transition-state theory on RPBE with PBEsol's prefactor gives a lone Mg adatom at a square-microfaceted A step on Hf(0001) (remark: the same calculation in r2SCAN+rVV10 missed its lab check on barriers; the slab's magnetism may be an artefact) a hopping rate per path along the step edge, at its foot, at 25 °C of 2.2e+08 s⁻¹, a hopping rate per path along the step edge, at its foot, at 100 °C of 1.5e+09 s⁻¹, a hopping rate per path along the step edge, at its foot, at 250 °C of 1.4e+10 s⁻¹ and a hopping rate per path along the step edge, at its foot, at 400 °C of 5e+10 s⁻¹.
rev-vdW-DF2 gives TiCpCl3 adsorbed on Si-terminated C54-TiSi2(111) precovered with 3.3 (Cp) per nm² (1.82 nm² cell) a net Bader charge of the adsorbate of -0.16 e, an adsorbate-induced work function change of -0.21 eV and an upper end of the adsorbate's harmonic vibrational spectrum of 3166 cm⁻¹.
DFT (r2SCAN) gives an O atom (of a hydroxyl; neighbours Zn at 1.98 Å (which has 3 O), Zn at 2.01 Å (5 O), Zn at 2.08 Å (4 O); H at 0.996 Å; 1.0 Å from the defect) at interstitial H (charge -1; as a hydroxyl; nearest metals Zn at 2.4 Å, Zn at 2.4 Å, Zn at 2.4 Å, Zn at 2.6 Å and Zn at 2.7 Å) in amorphous indium zinc oxide with an atomic In:Zn ratio of 1:5 (remark: such values missed their lab check; a learned potential made the glass; metals trap two of the electrons, and in HSE06 such forms are almost never as stable as charge +1; includes a lasting rearrangement of the glass) a NQCC C_Q for ¹⁷O of -4.08 MHz and a quadrupolar asymmetry of 0.68.
DFT (r2SCAN) gives O on As's site next to interstitial H in zinc-blende AlAs in F-43m (charge 0) a Bader charge of one As atom 4.0 Å from the defect center of -1.98 e, a Bader charge of one As atom 4.3 Å from the defect center of -1.98 e, an average partial charge from Bader analysis of 2 aluminum atoms 4.3 Å away from the defect center of 1.99 e, an average partial charge from Bader analysis of 2 arsenic atoms 4.4 Å away from the defect center of -2.00 e and an average partial charge from Bader analysis of 2 aluminum atoms 4.8 Å away from the defect center of 1.99 e.
DD-r²SCAN + one-dimensional multiphonon theory with HSE06 coupling gives interstitial H in ZnTe in F-43m (net spin 1 μB at charge 0 and 0 μB at charge -1) (remark: one charge is never the lowest (negative U); one vibration describes it poorly; from an extrapolated curve; other routes probably dominate; such values missed their lab check badly, and real capture can be far faster) a hole trapping cross-section at 300 K, direct multiphonon mechanism, trap charge -1 before capture of 7.9e-15 cm².
DFT (r2SCAN) gives Sr- and Mo-codoped o-HfO2 (Pca2₁), Sr at 3.12% and Mo at 3.12% of the cation sublattice (stress-free, one quasi-random Hf30SrMoO64 cell, single domain, axis 1 the long one and 3 along the polarization as counted from fluorite) (remark: not checked against measurements) a piezoelectric modulus e33 of -1.53 C m⁻², a piezoelectric modulus e31 of -2.77 C m⁻², a piezoelectric modulus e32 of -1.74 C m⁻², a piezoelectric modulus e15 of -0.40 C m⁻² and a piezoelectric modulus e24 of 0.68 C m⁻².
r²SCAN+rVV10 gives the reaction B-C + HBr → B-Br + H-C of one molecule with one B-C bond in amorphous SiBCN with 8 at.% H (Si28B24N54C8H10 model) (lowest found in a search over such bonds) (remark: this method missed its lab check on reaction energies; the glass is a bond-switching model; this glass's gap and easiest reactions may be those of defects) a reaction energy relative to the gas-phase molecule and the pristine glass (negative = exothermic) of -1.42 eV.
optB88-vdW//rev-vdW-DF2 predicts that the reaction Al(CH3CH(CH2)CH3)3I* → Al(CH3CH(CH2)CH3)2I* + CH3CH(CH2)CH3* on Al-terminated D023-ZrAl3(110) (remark: the same calculation in rev-vdW-DF2 missed its lab check; an adsorbate has partly split; an earlier saddle may be higher; the saddle is mainly another motion than the bond's breaking) has an Ea from the adsorbed reactant of 0.75 eV.